{"compound": "Ge1 O6 Pb1 Sc2", "space_group": "R3, #146", "method": "DFT (r2SCAN)", "remark": "without LO-TO splitting", "highest optical phonon frequency at Γ [cm-1]": 688}
{"compound": "O1 Sn6", "space_group": "P3̄1m, #162", "method": "DFT (PBEsol)", "remark": "without LO-TO splitting", "highest optical phonon frequency at Γ [cm-1]": 126}
{"compound": "C2 N2 Ta1 Zr3", "space_group": "P6̄m2, #187", "method": "PET-OMat-S (machine-learned potential)", "remark": "without LO-TO splitting", "highest optical phonon frequency at Γ [cm-1]": 686}
{"compound": "Li3PS3", "space_group": "R3m", "method": "SevenNet-l3i5 (machine-learned potential)", "remark": "without LO-TO splitting", "highest optical phonon frequency at Γ [cm-1]": 396}
{"compound": "palladium ditelluride", "space_group": "P3̄m1, #164", "method": "PET-OMat-S (machine-learned potential)", "remark": "without LO-TO splitting", "highest optical phonon frequency at Γ [cm-1]": 177}
{"compound": "beta-molybdenum monoboride", "space_group": "Cmcm, #63", "system": "(100) in-plane biaxial strain of +2.4%", "method": "HSEsol", "remark": "without LO-TO splitting", "highest optical phonon frequency at Γ [cm-1]": 654}
{"compound": "Ir1 Li1 Te2", "space_group": "R3̄m, #166", "method": "r2SCAN+D3(BJ)", "remark": "without LO-TO splitting", "highest optical phonon frequency at Γ [cm-1]": 204}
{"compound": "Ag8 Co1 Cu1", "space_group": "Cmmm, #65", "system": "cell parameters taken from CoCuPt₈", "method": "EAM (force field)", "remark": "without LO-TO splitting", "highest optical phonon frequency at Γ [cm-1]": 259}